DFT results

[r²SCAN+rVV10] SrGe2IBr5 (Cm): density = 4.231 g/cm³, mean distance to the nearest neighbour = 2.846 Å, lattice constant a = 17.49 Å, lattice constant b = 4.226 Å, lattice constant c = 8.159 Å, β of the conventional cell = 98.79 °
[r2SCAN meta-GGA] CdGaSbSe (R3m), (11-20) surface, 15.1 Å film: electron affinity = 3.98 eV
[r2SCAN meta-GGA] Y3Ag3Al8 (C2/m), substitutional germanium on the aluminum site (Ge(Al)) (5-fold site), 1/16 substitution: lattice constant a = 13.37 Å, lattice constant b = 9.814 Å, lattice constant c = 4.356 Å, mean distance from the doped site to its 5 nearest neighbours = 2.670 Å, change in volume per atom = -0.147 %
[rev-vdW-DF2] BiSb2Te4 (R-3m) (remark: doubtful): density of states within about 0.4 eV of the Fermi level = 0.470 states/eV per atom
[r²SCAN+SOC] Ti2WMoC3 (P1), substitutional niobium on the molybdenum site (Nb(Mo)), 1/4 substitution: density of states within about 0.4 eV of the Fermi level = 0.354 states/eV per atom
[r2SCAN meta-GGA] MgZrN2 (I41/amd), (110)-oriented surface, film thickness 11.0 Å: ionization energy = 3.97 eV
[r²SCAN+D3(BJ)] beta-arsenic telluride, atomically thin sheet, 3 layers thick: electron effective mass = 0.06 electron masses
[DFT-LDA] MgPSe3, atomically thin sheet: electron affinity = 4.16 eV
[optB86b-vdW] FrLiPo (P4/nmm), neutral copper interstitial (Cu(i)), 24-atom simulation cell: calculated widest gap near the Fermi level = 0.515 eV, calculated gap between filled and empty levels = 0.000 eV
[GGA-PBEsol] 1:2 ordered perovskite barium cobalt tantalate, substitutional tin on the tantalum site (Sn(Ta)), 1/4 substitution (remark: doubtful: two programs disagree under PBEsol): density of states within about 0.4 eV of the Fermi level = 0.266 states/eV per atom, spin polarisation near the Fermi level = -90.36 %, net spin moment of the cell = 7 μB
[GGA-PBEsol] Pd7SnGe2 (I4/mmm), (100)-oriented surface, film thickness 4.0 Å: calculated band gap = 0.00 eV
[TM] BaCu2HfSe4 (I222) (remark: doubtful: it includes the strain energy of another functional's geometry): formation energy = -0.95 eV per atom
[r²SCAN+SOC] RbTlIn2I4 (P2/m), substitutional cadmium on the thallium site (Cd(Tl)), 1/4 substitution (remark: doubtful: it includes the strain energy of another functional's geometry): substitution energy = 1.36 eV
[PBEsol+SOC] gadolinium monosilicide (GdSi) (Pnma), (010)-oriented surface, film thickness 5.8 Å: density of states within about 0.2 eV of the Fermi level = 1.337 states/eV per atom, largest spin moment on one atom = 6.887 μB, largest orbital moment on one atom, in size = 0.136 μB
[HSE06 hybrid DFT] Ti12NiAl3 (P4/mmm), neutral aluminum vacancy (V(Al)) (site 2 of 2), 32-atom supercell, elemental reference states (remark: doubtful: it includes the strain energy of another functional's geometry): formation energy = 2.59 eV
[rVV10] RhTeCl (C2/m), atomically thin sheet, 2 layers thick: electron affinity = 4.63 eV
[r2SCAN meta-GGA] Mg3Zn3S4Se2 (Cm), substitutional aluminum on the zinc site (Al(Zn)) (site 1 of 3), 11.1% Al-doped (remark: doubtful): net spin moment of the cell = 0.498 μB, largest spin moment on one atom = 0.044 μB
[r2SCAN meta-GGA] Au2Ag (Cmcm), (100)-oriented surface, film thickness 8.2 Å: mean distance to the nearest neighbour = 2.845 Å, distance between the film's outermost nuclei = 6.215 Å, shortest distance between two atoms = 2.829 Å
[PBEsol+SOC] U2N3 (P-3m1): calculated band gap = 0.00 eV
[HISS] Fe7GaAl4 (P-3m1), (10-10)-oriented surface, film thickness 3.5 Å: calculated band gap = 0.00 eV
[MACE-MPA-0 (machine-learned potential)] Co8AlB3 (P422): bulk modulus = 221 GPa
[v2-sregTM] strontium trisulfide (SrS3) (Aea2), (010)-oriented surface, film thickness 16.1 Å: electron affinity = 3.63 eV
[r²SCAN+rVV10] TlCdF2Br (P4mm), atomically thin sheet, 3 layers thick: cleavage energy = 1.93 J/m²
[HSE03] Cs2SCl4Br2 (I4/mmm), (100)-oriented surface, film thickness 11.1 Å: ionization energy = 6.73 eV
[DSH] ordered Cs0.5K0.5O (C2/c), neutral potassium vacancy (V(K)), 32-atom simulation cell (remark: doubtful: the cell's symmetry or starting geometry may have kept it from a lower structure): calculated widest gap near the Fermi level = 2.285 eV, calculated gap between filled and empty levels = 1.702 eV, largest spin moment on one atom = 0.263 μB
[rVV10] Mg2Al2Se5 (P-3m1), atomically thin sheet, 2 layers thick: electron affinity = 3.73 eV
[r2SCAN meta-GGA] Zr6Ru2LiZn3 (I4mm): density = 7.327 g/cm³, mean distance to the nearest neighbour = 2.840 Å, lattice constant a = 4.667 Å, lattice constant c = 19.83 Å, mean distance from Zn to its 8 nearest neighbours = 2.874 Å, mean distance from Li to its 8 nearest neighbours = 2.876 Å
[HSE06 hybrid DFT] Sc3SiC (Pm-3m), neutral silicon on the carbon site (Si(C)), 35-atom simulation cell: density of states within about 0.4 eV of the Fermi level = 0.367 states/eV per atom
[SevenNet-l3i5 (machine-learned potential)] RuNi5Cu2 (Immm): formation energy = 0.08 eV per atom
[r2SCAN meta-GGA] Nb5Cr (Cmmm), substitutional zirconium on the niobium site (Zr(Nb)) (site 2 of 3), 5% Zr-doped: density of states within about 0.4 eV of the Fermi level = 1.217 states/eV per atom
[HSEsol] HoNiGe2 (Cmcm): magnetic moment = 1.02 μB per atom
[HSE06 hybrid DFT] HfNb2TiO8 (Cmm2), (010)-oriented surface, film thickness 10.1 Å (remark: doubtful): electron affinity = 3.64 eV